* Li2S (Pnma), (010) surface, 7.5 Å film: HISS E_vac − E_VBM 5.7 eV
* A15 Mo₃Ge (Pm3̄n, no. 223), substitutional Bi on the Mo site (Bi_{Mo}), sublattice concentration 1/24: PBEsol density of states within about 0.4 eV of the Fermi energy 0.541 states/eV per atom
* K3H2F (Immm), Se substituting for F, 1 in 5: SevenNet-0 (machine-learned potential) energy of substitution 3.8 eV
* Ca₂PtNiN (P4/mmm, no. 123): r2SCAN density of states within about 0.4 eV of the Fermi energy 0.361 states/eV per atom
* barytocalcite BaCaC₂O₆, (010) face, film 10.4 angstroms in thickness: HISS E_vac − E_VBM 8.0 eV
* MoPtNi₂ (I4̄m2, no. 119): PBEsol incompressibility 276 GPa
* LaTaN2O (Pmc21), Ca substituting for La (8-fold site), 1 in 8: HSE06 computed largest spacing between adjacent energy levels near the Fermi level 1.477 eV, computed highest occupied to lowest unoccupied eigenvalue gap 0.225 eV, net spin magnetisation per cell 1 μB, highest spin moment of any atom 0.299 μB; vs experiment: undoped LaTaN2O (perovskite): optical gap = 2.0 eV (powder, 298 K, diffuse reflectance onset)
* CsRb₂Ag₃P₂ (R3̄m, no. 166): r2SCAN c44 13.65 GPa, ν_VRH 0.303, longitudinal wave velocity of the polycrystalline aggregate 2.890 km/s, isotropic aggregate V_S 1.537 km/s, Debye temperature from elastic constants 165.5 K
* Al8As3Sb5 (Pm), neutral As-on-Sb antisite (site 1 of 4), 64-atom cell: WC computed largest spacing between adjacent energy levels near the Fermi level 0.860 eV, computed highest occupied to lowest unoccupied eigenvalue gap 0.860 eV
* ZnVO3 (Pnma): HSEsol magnetic moment per atom 0.2 Bohr magnetons per atom
* Rh5AgIn4 (P4/mmm): SG4 (remark: doubtful: it includes the strain energy of another functional's geometry) ΔH_f -0.3 eV atom⁻¹
* Sc₃Sb₂Te, thin (010)-oriented layer, t_film ≈ 12 Å, surface ∥ parent {110}_cubic: PBEsol lattice constant a 4.105 Å, cell length b 7.104 Å, avg. NN distance r_NN 2.864 Å, vertical height h between the lowest and highest atoms 10.68 Å
* KZnP (P6₃/mmc, no. 194), (112̄0) face, film 6.1 angstroms in thickness: PBEsol E_vac − E_VBM 4.0 eV
* Ba₅SSe₄ (Immm, no. 71), (100) face, film 9.2 angstroms in thickness: PBEsol+D3(BJ) (remark: doubtful: it includes the strain energy of another functional's geometry) γ_surf 0.9 J/m²
* TiSi₃O₈ (P3m1, no. 156): r2SCAN (remark: doubtful) m_e* 4.90 m0
* Mg₃Zn₄S₇ (Cm, no. 8), neutral Mg vacancy defect (Vac_{Mg}) (site 1 of 3), 42-atom simulation cell, with respect to the elemental phases: LDA (remark: doubtful: it includes the strain energy of another functional's geometry) energy of formation 6.0 eV